Simulation summary

DFT-r2SCAN run on a-InGaZnO4 (low density, 5.53 g/cc), In atom (bonded to 5 O; 3.81 Å from the defect) at an O vacancy with one H 4.3 Å away (charge +1; as H on metal; the missing O was bonded to 3 Ga and 1 Zn; the metals nearest to the vacant site are Ga at 2.1 Å, Zn at 2.2 Å, Ga at 2.4 Å, Ga at 2.5 Å and Ga at 3.1 Å) (remark: not checked against measurements; a learned potential made the glass; the structure isn't a minimum in HSE06; without the cell's charged background, about 0.2 eV higher per unit of positive charge; with the core hole its sign may differ) finished: initial-state contribution to the In 1s binding energy shift from the average over In atoms in the defect-free film = -0.04 eV, ΔE_B(In 1s, initial state) with respect to the same site in the defect-free cell = 0.02 eV
DFT-r2SCAN run on amorphous indium zinc oxide with an atomic In:Zn ratio of 2:1, In atom (bonded to 5 O; to 4 O without the defect; 3.74 Å from the defect) at an O vacancy with one H 3.3 Å away (charge -1; as H on metal; the missing O was bonded to 3 In and 1 Zn; the metals nearest to the vacant site are In at 1.8 Å, In at 1.9 Å, In at 2.0 Å, In at 3.4 Å and In at 3.5 Å) (remark: not checked against measurements; a learned potential made the glass; metals trap two of the electrons, and in HSE06 such forms are almost never as stable as charge +1; without the cell's charged background, about 0.2 eV higher per unit of positive charge; with the core hole its sign may differ) finished: initial-state contribution to the In 1s binding energy shift from the average over In atoms in the defect-free film = -0.14 eV, ΔE_B(In 1s, initial state) with respect to the same site in the defect-free cell = -0.49 eV